calcium pyroantimonate (space group Fd-3m), free holes by HSE06 with spin–orbit coupling => Seebeck coefficient at 900 K (doping 1e+18 per cm³) 822 μV/K, Seebeck coefficient at 900 K (doping 1e+19 per cm³) 639 μV/K, Seebeck coefficient at 900 K (doping 1e+20 per cm³) 441 μV/K, Seebeck coefficient at 900 K (doping 1e+21 per cm³) 241 μV/K
CsH5P2O6 (space group C2/c), free holes by r2SCAN with spin–orbit coupling (remark: The holes are so heavy that they may hop rather than move in bands, which the calculation assumes) => Seebeck coefficient at 900 K (doping 1e+18 per cm³) 828 μV/K, Seebeck coefficient at 900 K (doping 1e+19 per cm³) 630 μV/K, Seebeck coefficient at 900 K (doping 1e+20 per cm³) 432 μV/K, Seebeck coefficient at 900 K (doping 1e+21 per cm³) 233 μV/K
InMo3Se3 (space group P63/m), free holes by HSE06 with spin–orbit coupling => Seebeck coefficient at 900 K (doping 1e+18 per cm³) -1 μV/K, Seebeck coefficient at 900 K (doping 1e+19 per cm³) -1 μV/K, Seebeck coefficient at 900 K (doping 1e+20 per cm³) -3 μV/K
tantalum triselenide (space group P21/m), n-type carriers by r2SCAN with spin–orbit coupling (remark: The undoped crystal's own electrons and holes change the coefficient by 10 μV/K or more up to 10²⁰ per cm³ at 300 K, up to 10²⁰ at 600 K and up to 10²¹ at 900 K, and the second set's often at heavier doping and lower temperature too. Those values, of which some even have their sign reversed, hang on the overlap, and on giving electrons and holes the same relaxation time. r2SCAN can close a real gap. HSE06 gives these bands no gap) => Seebeck coefficient at 900 K (doping 1e+18 per cm³) 15 μV/K, Seebeck coefficient at 900 K (doping 1e+19 per cm³) 14 μV/K, Seebeck coefficient at 900 K (doping 1e+20 per cm³) 7 μV/K, Seebeck coefficient at 900 K (doping 1e+21 per cm³) -31 μV/K
AgIn5Te8 (space group P-42m), n-type carriers by HSE06 with spin–orbit coupling => Seebeck coefficient at 900 K (doping 1e+18 per cm³) -490 μV/K, Seebeck coefficient at 900 K (doping 1e+19 per cm³) -311 μV/K, Seebeck coefficient at 900 K (doping 1e+20 per cm³) -173 μV/K
ordered CdTe0.2S0.8 (space group I-4m2), n-type carriers by HSE06 with spin–orbit coupling => Seebeck coefficient at 900 K (doping 1e+18 per cm³) -400 μV/K, Seebeck coefficient at 900 K (doping 1e+19 per cm³) -212 μV/K, Seebeck coefficient at 900 K (doping 1e+20 per cm³) -75 μV/K
silver diphosphide (space group P21/c), n-type carriers by r2SCAN with spin–orbit coupling (remark: The undoped crystal's own electrons and holes change the coefficient by 10 μV/K or more up to 10¹⁸ per cm³ at 900 K, and the second set's often at heavier doping and lower temperature too. Those values hang on the gap, and on giving electrons and holes the same relaxation time. r2SCAN usually makes a gap too narrow. HSE06 gives these bands a gap of 1.23 eV) => Seebeck coefficient at 900 K (doping 1e+18 per cm³) -368 μV/K, Seebeck coefficient at 900 K (doping 1e+19 per cm³) -478 μV/K, Seebeck coefficient at 900 K (doping 1e+20 per cm³) -296 μV/K, Seebeck coefficient at 900 K (doping 1e+21 per cm³) -150 μV/K
ordered LiTa0.5Nb0.5O3 (space group P4mm), free holes by HSE06 with spin–orbit coupling => Seebeck coefficient at 900 K (doping 1e+18 per cm³) 816 μV/K, Seebeck coefficient at 900 K (doping 1e+19 per cm³) 618 μV/K, Seebeck coefficient at 900 K (doping 1e+20 per cm³) 419 μV/K, Seebeck coefficient at 900 K (doping 1e+21 per cm³) 222 μV/K
SrInF5 (space group C2/c), free holes by r2SCAN with spin–orbit coupling (remark: The holes are so heavy that they may hop rather than move in bands, which the calculation assumes) => Seebeck coefficient at 900 K (doping 1e+18 per cm³) 910 μV/K, Seebeck coefficient at 900 K (doping 1e+19 per cm³) 712 μV/K, Seebeck coefficient at 900 K (doping 1e+20 per cm³) 514 μV/K, Seebeck coefficient at 900 K (doping 1e+21 per cm³) 316 μV/K
ordered CuIn0.5Al0.5Se2 (space group I-4), n-type carriers by HSE06 with spin–orbit coupling => Seebeck coefficient at 900 K (doping 1e+18 per cm³) -392 μV/K, Seebeck coefficient at 900 K (doping 1e+19 per cm³) -205 μV/K, Seebeck coefficient at 900 K (doping 1e+20 per cm³) -75 μV/K
Sr2SiS4 (space group P21/m), electrons by r2SCAN with spin–orbit coupling => Seebeck coefficient at 900 K (doping 1e+18 per cm³) -643 μV/K, Seebeck coefficient at 900 K (doping 1e+19 per cm³) -446 μV/K, Seebeck coefficient at 900 K (doping 1e+20 per cm³) -253 μV/K, Seebeck coefficient at 900 K (doping 1e+21 per cm³) -100 μV/K
CBTS (space group P3121), n-type carriers by HSE06 with spin–orbit coupling => Seebeck coefficient at 900 K (doping 1e+18 per cm³) -452 μV/K, Seebeck coefficient at 900 K (doping 1e+19 per cm³) -259 μV/K, Seebeck coefficient at 900 K (doping 1e+20 per cm³) -103 μV/K
barium peroxide (space group C2/c), n-type carriers by HSE06 with spin–orbit coupling => Seebeck coefficient at 900 K (doping 1e+18 per cm³) -684 μV/K, Seebeck coefficient at 900 K (doping 1e+19 per cm³) -486 μV/K, Seebeck coefficient at 900 K (doping 1e+20 per cm³) -292 μV/K, Seebeck coefficient at 900 K (doping 1e+21 per cm³) -131 μV/K
Nd2O2(O2) (space group C2/m), electrons by HSE06 => Seebeck coefficient at 900 K (doping 1e+18 per cm³) -700 μV/K, Seebeck coefficient at 900 K (doping 1e+19 per cm³) -502 μV/K, Seebeck coefficient at 900 K (doping 1e+20 per cm³) -308 μV/K, Seebeck coefficient at 900 K (doping 1e+21 per cm³) -144 μV/K
π-yttrium borate, free holes by r2SCAN with spin–orbit coupling => Seebeck coefficient at 900 K (doping 1e+18 per cm³) 827 μV/K, Seebeck coefficient at 900 K (doping 1e+19 per cm³) 628 μV/K, Seebeck coefficient at 900 K (doping 1e+20 per cm³) 430 μV/K, Seebeck coefficient at 900 K (doping 1e+21 per cm³) 231 μV/K
Ba4SrAu2O8 (space group I4/mmm), free holes by HSE06 with spin–orbit coupling => Seebeck coefficient at 900 K (doping 1e+18 per cm³) 788 μV/K, Seebeck coefficient at 900 K (doping 1e+19 per cm³) 590 μV/K, Seebeck coefficient at 900 K (doping 1e+20 per cm³) 393 μV/K, Seebeck coefficient at 900 K (doping 1e+21 per cm³) 202 μV/K
α-PtO2 (space group P-3m1), electrons by r2SCAN with spin–orbit coupling => Seebeck coefficient at 900 K (doping 1e+18 per cm³) -816 μV/K, Seebeck coefficient at 900 K (doping 1e+19 per cm³) -618 μV/K, Seebeck coefficient at 900 K (doping 1e+20 per cm³) -421 μV/K, Seebeck coefficient at 900 K (doping 1e+21 per cm³) -232 μV/K
BaPd(PO4)2 (space group C2/m), n-type carriers by HSE06 with spin–orbit coupling => Seebeck coefficient at 900 K (doping 1e+18 per cm³) -781 μV/K, Seebeck coefficient at 900 K (doping 1e+19 per cm³) -582 μV/K, Seebeck coefficient at 900 K (doping 1e+20 per cm³) -384 μV/K, Seebeck coefficient at 900 K (doping 1e+21 per cm³) -184 μV/K
zinc phosphorus trisulfide (space group C2/m), free holes by r2SCAN with spin–orbit coupling => Seebeck coefficient at 900 K (doping 1e+18 per cm³) 710 μV/K, Seebeck coefficient at 900 K (doping 1e+19 per cm³) 512 μV/K, Seebeck coefficient at 900 K (doping 1e+20 per cm³) 316 μV/K, Seebeck coefficient at 900 K (doping 1e+21 per cm³) 132 μV/K
ErSCl (space group Pmmn), holes by HSE06 => Seebeck coefficient at 900 K (doping 1e+18 per cm³) 700 μV/K, Seebeck coefficient at 900 K (doping 1e+19 per cm³) 502 μV/K, Seebeck coefficient at 900 K (doping 1e+20 per cm³) 306 μV/K, Seebeck coefficient at 900 K (doping 1e+21 per cm³) 124 μV/K
Sr2O(CN2) (space group R-3m), n-type carriers by r2SCAN with spin–orbit coupling => Seebeck coefficient at 900 K (doping 1e+18 per cm³) -737 μV/K, Seebeck coefficient at 900 K (doping 1e+19 per cm³) -539 μV/K, Seebeck coefficient at 900 K (doping 1e+20 per cm³) -342 μV/K, Seebeck coefficient at 900 K (doping 1e+21 per cm³) -159 μV/K
barium tetraphosphate (space group P-1), free holes by r2SCAN with spin–orbit coupling (remark: The holes are so heavy that they may hop rather than move in bands, which the calculation assumes) => Seebeck coefficient at 900 K (doping 1e+18 per cm³) 814 μV/K, Seebeck coefficient at 900 K (doping 1e+19 per cm³) 616 μV/K, Seebeck coefficient at 900 K (doping 1e+20 per cm³) 418 μV/K, Seebeck coefficient at 900 K (doping 1e+21 per cm³) 221 μV/K
dolomite-type MgSn(BO3)2, free holes by r2SCAN with spin–orbit coupling => Seebeck coefficient at 900 K (doping 1e+18 per cm³) 902 μV/K, Seebeck coefficient at 900 K (doping 1e+19 per cm³) 703 μV/K, Seebeck coefficient at 900 K (doping 1e+20 per cm³) 505 μV/K, Seebeck coefficient at 900 K (doping 1e+21 per cm³) 306 μV/K
BaMg2Si2 (space group I4/mmm), holes by r2SCAN with spin–orbit coupling (remark: The undoped crystal's own electrons and holes change the coefficient by 10 μV/K or more up to 10²¹ per cm³ at 300 K, up to 10²¹ at 600 K and up to 10²¹ at 900 K, and the second set's often at heavier doping and lower temperature too. Those values, of which some even have their sign reversed, hang on the overlap, and on giving electrons and holes the same relaxation time. r2SCAN can close a real gap. HSE06 gives these bands no gap) => Seebeck coefficient at 900 K (doping 1e+18 per cm³) -11 μV/K, Seebeck coefficient at 900 K (doping 1e+19 per cm³) -10 μV/K, Seebeck coefficient at 900 K (doping 1e+20 per cm³) -6 μV/K, Seebeck coefficient at 900 K (doping 1e+21 per cm³) 27 μV/K